crystal; case; method; remark; result
wurtzite Al0.67Sc0.33N(0001) grown on Pt(111) and capped with Au(111), under short-circuit conditions; 8 cation planes thick, ordered alloy with zigzag chains of the rarer cation, fcc Pt and fcc Au strained to fit the film, abrupt single-domain model, polarized away from the top interface; r2SCAN+rVV10; not checked against measurements; "polarisation perpendicular to the film for its central atomic structure at E = 0, relative to the h-BN-like layered phase 104.9 μC cm⁻²; D-field in the middle of the film 104.4 μC cm⁻²; through-thickness strain in the middle of the film relative to bulk strained to the same in-plane lattice -0.2 %; mean bulk cation–anion polar displacement along the out-of-plane direction 0.50 Å"
Mn/Pt(111) (single adatom, 3% biaxial compression); -; transition-state theory on PBEsol with r2SCAN+rVV10's prefactor; "not checked against measurements; only a scale, as the barrier is under 3 kT"; "single-path hopping rate in the most favourable direction at 250 °C 1.3e+11 s⁻¹; single-path hopping rate in the most favourable direction at 400 °C 2.5e+11 s⁻¹"
formation of [Sn(C2H8N2)(C2H9N2)(OH)]²⁺ from [Sn(C2H9N2)(OH)(H2O)3]²⁺ and C2H8N2 with release of 3 H2O in aqueous solution; ligand, in any protonation state: ethylenediamine; LC-ωPBE-D3(BJ)/SMD//B3LYP-D4 with no outer waters; "the same calculation in ωB97M-V/SMD missed its lab check; the method's mean absolute error on like measurements is 10.4 log units"; log10 of the association constant at 25 °C 13.5
the aqueous cleavage of the Si-O bond of Si(OH)3-OSi(NH2)3 (a cluster model of silicon oxynitride) by HF; 3 further explicit waters, etchant at 1 mol/L, associative path; ωB97M-V/SMD//B3LYP-D4; this method missed its lab check; "ΔGRC relative to isolated reactants (T = 25 °C) -15.2 kJ/mol; Gibbs free energy of the first transition state (Si-F bond formation) relative to the separated reactants at 25 °C 18.9 kJ/mol; G_rel of the intermediate (adduct, 25 °C, separated reactants as reference) -8.1 kJ/mol; Gibbs energy of the Si–O cleavage transition state (TS2) at 25 °C measured from the reactants at infinite separation 26.8 kJ/mol; G_rel of the product complex (25 °C, reference: infinitely separated reactants) 5.6 kJ/mol"
2H-MoS2 (P63/mmc) with Se on 2.08% of the S sites (7.7×10²⁰ cm⁻³); bulk layered crystal, periodic array of neutral dopants, at the undoped r2SCAN+rVV10 lattice, no spin-orbit coupling; HSE06 on r2SCAN+rVV10 geometries; not checked against measurements; "energy of the conduction valley at K relative to the band edge in the undoped host 0.001 eV; doping-induced change in the K conduction-valley energy relative to the CBM 0.025 eV"
the reaction Al(EtCp)Cl* → Al(EtCp)* + Cl* on Al-terminated Ni2Al3(10-11); -; RPBE//rev-vdW-DF2; the top lies below the separated reactants or products; activation energy from the adsorbed reactant -0.13 eV
nitrogen vacancy near the Si3N4/GaN(1-100) interface; 0.5 Å into GaN from interface 2, local environment 3 Ga + 1 Si; TASK; "one site in one model; a metastable level in HSE06; includes a wider rearrangement of the stack; not converged with the cell's size; the same calculation in HSE06 missed its lab check"; ε(+2/+1) − E_VBM, GaN 0.03 eV
hydroxylated (111) surface of MgO with a bridging OH coverage of 13.1 nm⁻²; "surface O atom (bonded to 2 H and 3 Mg; donating an H bond to F, donating an H bond to O; 0.2 Å above the adsorbate-free surface's top heavy atom) beside intact adsorbed WF6, areal coverage of 1.09 per square nanometer"; r2SCAN+rVV10; "at best metastable, as a reacted form is lower; a bond of the surface opens"; "d_min(O–H) 0.98 Å; longest O–H bond length 1.02 Å; d_min(O–Mg) 2.14 Å; longest O–Mg bond length 2.35 Å; H-bond distance between its own H and the accepting F atom 1.44 Å; H-bond distance between its own H and the accepting O atom 1.93 Å"